Crystal & Symmetry & System & Functional & Remark & Result \\
\hline
low-density amorphous InGaZnO4 (5.53 g/cm³) & - & O atom (bonded to 3 In and 1 Ga at 1.97 to 2.34 Å), defect-free, melt-quenched sample 5 & HSE06 on r2SCAN geometries & such values missed their lab check; a learned potential made the glass & quadrupole coupling C_Q of ¹⁷O 2.28 MHz \\
amorphous Si3N4 with 4.3×10¹⁴ cm⁻² NH2 and 4.3×10¹⁴ cm⁻² NH & - & HfCl4 adsorbed on a full inhibitor layer of CF3COOH (bound by CF3COOH + NH2* → C2O2F3* + NH3; 3.4 per nm²), A = 1.16 nm² per cell & transition-state theory on rev-vdW-DF2//r2SCAN+rVV10 & not checked against measurements; one patch of a glass that a learned potential made; the slab has a lower form; with estimated vibrations & Arrhenius activation energy of molecular desorption (250 °C) 0.68 eV; log10 of the rate constant of molecular desorption in s⁻¹ (150 °C) 10.8; log10 of the rate constant of molecular desorption in s⁻¹ (250 °C) 12.3 \\
O(2×1)/Mo(110) with threefold-hollow adsorption at θ_O = 0.5 & - & O atom (bonded to C, and to Mo of the surface) of intact adsorbed CoCp(CO)2, adsorbed at a surface density of 0.89 × 10¹⁴ per cm² & PBEsol ΔSCF on r2SCAN+rVV10 geometries & its lab check passed, but had no case like this & core-level O 1s binding energy (from the Fermi level, calibrated to one measured line) 531.44 eV \\
MnP-type nickel monosilicide & - & He_i, most stable configuration on the diffusion path & r2SCAN & not checked against measurements & lowest principal value of the elastic dipole (positive if it expands the crystal) 6.7 eV; middle principal value of the elastic dipole (positive if it expands the crystal) 8.7 eV; highest principal value of the elastic dipole (positive if it expands the crystal) 8.8 eV \\
aqueous conversion of [Cu(H2O)4]⁺ and CH5N into [Cu(CH5N)(H2O)3]⁺ and H2O & - & ligand, in any protonation state: methylamine & PBE0-D3(BJ)/SMD//B3LYP-D4 with 12 explicit outer waters & the same calculation in ωB97M-V/SMD missed its lab check; the method's mean absolute error on like measurements is 2.2 log units & log10 of the binding constant at 25 °C 6.3 \\
reaction CH3* → CH2* + H* on Ru/Si-terminated CsCl-type RuSi(110) & - & - & r2SCAN+rVV10//rev-vdW-DF2 & not checked against measurements & reaction energy (each species adsorbed separately) 0.35 eV \\
the gas-phase dissociative ionization e⁻ + ZrMeF2 → ZrMeF⁺ + F + 2 e⁻ & - & - & CCSD(T)//ωB97X-D3(BJ) & not checked against measurements & thermochemical threshold energy at 0 K 13.67 eV \\
gas-phase dissociative ionization e⁻ + Ta(iPr)Cl4 → Ta(iPr)Cl3⁺ (rearranged) + Cl + 2 e⁻ & - & - & B2GP-PLYP-D3(BJ)//ωB97X-D3(BJ) & not checked against measurements & thermochemical threshold energy at 0 K 10.39 eV \\
Sc-site W at the [001] symmetric tilt Σ5 (310) boundary in the L1₂ intermetallic Al3Sc & - & Sc substitutional site, 1.9 Å off the boundary plane, 1 solute/1.06 nm² & r2SCAN & not checked against measurements & segregation energy from a substitutional site in bulk Al3Sc (negative if bound) -0.59 eV \\
alpha-quartz SiO2 & P3221 & Sn on Si's site next to interstitial H, charge -1 & r2SCAN & such values missed their lab check & initial-state O 1s binding-energy shift from the perfect crystal (one atom 1.4 Å from the defect's centre) -1.88 eV; initial-state O 1s binding-energy shift from the perfect crystal (one atom 1.9 Å from the defect's centre) -2.34 eV; initial-state O 1s binding-energy shift from the perfect crystal (one atom 2.0 Å from the defect's centre) -2.15 eV; initial-state O 1s binding-energy shift from the perfect crystal (one atom 2.1 Å from the defect's centre) -2.10 eV; initial-state Si 2p binding-energy shift from the perfect crystal (one atom 2.8 Å from the defect's centre) -1.27 eV; initial-state Si 2p binding-energy shift from the perfect crystal (one atom 3.2 Å from the defect's centre, the lower in value of 2 sorts there) -1.47 eV \\
aqueous reaction Si(OH)2(OSiH3)(CH=CH2) + H3PO4 → Si(OH)2(CH=CH2)(OP(O)(OH)2) + SiH3(OH) & - & purely implicit solvation in pure water, undissociated molecules at 1 M & PBE0-D3(BJ)/SMD//B3LYP-D4 & checked against only a few measurements & Gibbs energy of reaction at 25 °C 9.1 kJ/mol \\
cation-codoped polar orthorhombic ZrO2 containing Gd (6.25% of cation sites) and Nb (6.25% of cation sites) & - & fully relaxed, single Zr28Gd2Nb2O64 SQS & PBEsol & - & mean static permittivity (at fixed strain) 27.7; static permittivity along the long axis a (at fixed strain) 23.5; static permittivity along b (at fixed strain) 30.6; static permittivity along the polar axis c (at fixed strain) 28.9 \\